DFT results

| compound | space group | system | functional | remark | result |
|---|---|---|---|---|---|
| tetragonal MgCo4Zn3 | P4/mmm, tetragonal | - | MACE-MPA-0 (machine-learned potential) | doubtful: it relaxed to a cell whose proportions differ from the given one's by over 8% | volume per atom 12.7 A^3/atom |
| KCo2S2 | I4/mmm | - | MS-PBEl | - | mean density of states in a window of roughly ±0.2 eV centred on EF 0.501 states/eV per atom; spin polarisation near the Fermi level -5.41 %; largest local magnetic moment (spin contribution) 2.102 Bohr magnetons |
| tetragonal Ca2AlGaN2 | I-4m2, tetragonal | - | DFT (r2SCAN) | - | volume per atom 16.0 A^3/atom |
| trigonal BaMg2P2O8 | P-3, trigonal | -1% biaxial strain in the (0001) plane | SevenNet-0 (machine-learned potential) | - | volume per atom 15.6 A^3/atom |
| orthorhombic Ba3Cu2O5 | Immm, orthorhombic | - | CHGNet 0.3.0 (machine-learned potential) | - | lowest zone-centre optic mode frequency (negative when imaginary) 40.53 1/cm |
| orthorhombic AgH2OCl | Pmma, orthorhombic | +2% biaxial strain in the (001) plane, other dimensions held | DFT (r2SCAN) | - | median photon energy hν for optical transitions 9.150 eV; strain energy per atom 1.674 meV per atom; average of the two in-plane principal stresses (tension taken as positive) 1.299 GPa |
| orthorhombic Co6Pt2FeNi | Amm2, orthorhombic | - | PET-OMat-S (machine-learned potential) | - | Hill-averaged shear modulus GH 70.51 GPa; VRH Young's modulus 179.7 GPa; ν (Hill average) 0.274; polycrystalline P-wave velocity 4.377 km/s; S-wave velocity of the polycrystalline material 2.442 km/s; elastic-constant Debye temperature TD 353.0 K |
| cubic Rb2MgCdF6 | Fm-3m, cubic | +1% biaxial strain in the (001) plane | DFT (r2SCAN) | doubtful: two programs disagree under PBEsol | directionally averaged hole effective mass (harmonic mean) 9.078 m₀ |
| monoclinic SrGaTaSe5 | C2/c, monoclinic | - | B1WC | - | theoretical Eg (direct) 0.253 eV |
| orthorhombic SrPd3B | Imma, orthorhombic | - | HISS | - | theoretical VBM–CBM gap 0.00 eV |
| triclinic C12H16NiO2Se8 | P-1, triclinic | on the lattice of C12H16NiO2S8 | HSE06+D3(BJ) | - | me* 1.87 m₀ |
| orthorhombic Pt6Co5Si | Cmmm, orthorhombic | - | PET-OMat-S (machine-learned potential) | - | Hill-averaged shear modulus GH 80.76 GPa; VRH Young's modulus 212.0 GPa; ν (Hill average) 0.312; polycrystalline P-wave velocity 4.403 km/s; S-wave velocity of the polycrystalline material 2.300 km/s; elastic-constant Debye temperature TD 321.4 K |
| orthorhombic TiV2CrN4 | Imma, orthorhombic | Imma order with 62% unlike pairs | DFT (PBEsol) | doubtful | mean density of states in a window of roughly ±0.4 eV centred on EF 0.624 states/eV per atom; spin polarisation near the Fermi level -11.47 %; largest local magnetic moment (spin contribution) 2.071 Bohr magnetons; relative energy vs. P2/m ordering -17.52 meV per atom |
| tetragonal Mg2ZrCu | P4/mmm, tetragonal | - | LAK | - | mean density of states in a window of roughly ±0.2 eV centred on EF 0.702 states/eV per atom; average Fermi velocity 5.075 10⁵ m/s |
| Mo | Im-3m | -2.4% uniaxial strain along [001] | AM05 | - | mean density of states in a window of roughly ±0.2 eV centred on EF 0.622 states/eV per atom; average Fermi velocity 8.068 10⁵ m/s; strain energy per atom 12.96 meV per atom; uniaxial stress (+ tensile, − compressive) -10.87 GPa |
| tetragonal RuPt6Ni | P4/mmm, tetragonal | - | DFT (PBEsol) | - | enthalpy of formation -0.02 eV/atom |